Computed values

At the ωB97X-D3(BJ) level, gaseous V(OMe)4⁻ (triplet, anion of: tetramethoxovanadium) shows a zero-point energy correction of 4.441 eV.

According to ωB97X-D3(BJ), gaseous Ti(CH2SiMe3)Cl3 (name: trichloro(trimethylsilylmethyl)titanium) has a zero-point energy correction of 3.876 eV.

At the ωB97X-D3(BJ) level, gaseous Mg(iPr)Cl⁺ (doublet, cation of: chloro(isopropyl)magnesium) shows a zero-point energy correction of 2.501 eV.

At the ωB97X-D3(BJ) level, gaseous SMe (name: methanethiyl radical) shows a zero-point energy correction of 0.979 eV, a lowest harmonic vibrational wavenumber of 610 cm-1 and a max. harmonic vib. freq. of 3150 cm-1.

At the ωB97X-D3(BJ) level, gaseous S2F10⁺ (doublet, cation of: disulfur decafluoride) shows a zero-point energy correction of 0.980 eV.

According to ωB97X-D3(BJ), gaseous SnCl3Br⁺ (doublet, cation of: bromotrichlorotin) has a zero-point energy correction of 0.124 eV, a lowest harmonic vibrational wavenumber of 67 cm-1 and a max. harmonic vib. freq. of 472 cm-1.

At the ωB97X-D3(BJ) level, gaseous RuF2(CO)4⁺ (doublet, cation of: tetracarbonyldifluororuthenium) shows a zero-point energy correction of 1.037 eV.

At the ωB97X-D3(BJ) level, gaseous MoCp2Cl2⁺ (doublet, cation of: dichlorobis(cyclopentadienyl)molybdenum) shows a zero-point energy correction of 4.812 eV.

According to ωB97X-D3(BJ), gaseous Ir(PF3)2⁺ (singlet, cation of: bis(trifluorophosphine)iridium) has a zero-point energy correction of 0.635 eV.

At the ωB97X-D3(BJ) level, gaseous MoOCl4 (name: tetrachlorooxomolybdenum) shows a zero-point energy correction of 0.249 eV, a lowest harmonic vibrational wavenumber of 44 cm-1 and a max. harmonic vib. freq. of 1145 cm-1.

According to ωB97X-D3(BJ), gaseous CaBr⁺ (singlet, cation of: calcium monobromide) has a zero-point energy correction of 0.023 eV and a vibrational wavenumber in the harmonic approximation of 376 cm-1.

According to ωB97X-D3(BJ), gaseous ReO⁻ (quintet, anion of: rhenium monoxide) has a zero-point energy correction of 0.057 eV and a vibrational wavenumber in the harmonic approximation of 912 cm-1.

At the ωB97X-D3(BJ) level, gaseous TaEtCl⁻ (triplet, anion of: chloro(ethyl)tantalum) (remark: a ground state's spin is unsure) shows a zero-point energy correction of 1.704 eV.

According to ωB97X-D3(BJ), gaseous NbO(OH)⁻ (quartet, anion of: hydroxooxoniobium) (remark: a ground state's spin is unsure) has a zero-point energy correction of 0.391 eV.

At the ωB97X-D3(BJ) level, gaseous CFCl2I (name: dichlorofluoroiodomethane) shows a zero-point energy correction of 0.289 eV, a lowest harmonic vibrational wavenumber of 182 cm-1 and a max. harmonic vib. freq. of 1103 cm-1.

According to ωB97X-D3(BJ), gaseous MgH(NHMe)⁺ (doublet, cation of: hydrido(methylamido)magnesium) has a zero-point energy correction of 1.554 eV, a lowest harmonic vibrational wavenumber of 120 cm-1 and a max. harmonic vib. freq. of 3486 cm-1.